Calculated properties

MoW2NbSe8 [Cm], V_{Se}× (site 7 of 8), 24-atom cell
functional: HSEsol
DOS within ~0.4 eV of EF: 0.087 states/eV per atom

PdPt4Rh3 [C2/m]
functional: r²SCAN+D3(BJ)
DOS within ~0.4 eV of EF: 1.522 states/eV per atom

Ni3VSe4 [P-43m], Ni_{V}×, 32-atom cell
functional: r²SCAN+rVV10
DOS within ~0.4 eV of EF: 0.828 states/eV per atom

ScNi2In [Fm-3m], Ta substituting for Sc, 1 in 8
functional: r²SCAN+SOC
DOS within ~0.4 eV of EF: 0.647 states/eV per atom

NiMg2Si [P63/mmc]
functional: r²SCAN
DOS within ~0.4 eV of EF: 0.285 states/eV per atom

SnNiHf4 [P4/mcc]
functional: vdW-DF3-opt2
DOS within ~0.4 eV of EF: 1.106 states/eV per atom

Ir2Mg4GeSi [P-6m2]
functional: r²SCAN+SOC
DOS within ~0.4 eV of EF: 0.281 states/eV per atom

L12 Al3Ti, Re_{Al}, 1 in 24
functional: vdW-DF2
DOS within ~0.4 eV of EF: 0.495 states/eV per atom

BiSc2S [R-3m], W_{Bi}, 1 in 7
functional: optB88-vdW
DOS within ~0.4 eV of EF: 0.648 states/eV per atom

Ag14PdPt [Amm2], Pt_{Ag}× (site 2 of 7), 32-atom cell
functional: r²SCAN
DOS within ~0.4 eV of EF: 0.292 states/eV per atom

gamma-AlTi, Zr_{Ti}, 1 in 16
functional: r²SCAN+SOC
DOS within ~0.4 eV of EF: 0.814 states/eV per atom

1T-PtSe2, Si_{Se}, 1 in 18
functional: HSE06+D3(BJ)
DOS within ~0.4 eV of EF: 0.082 states/eV per atom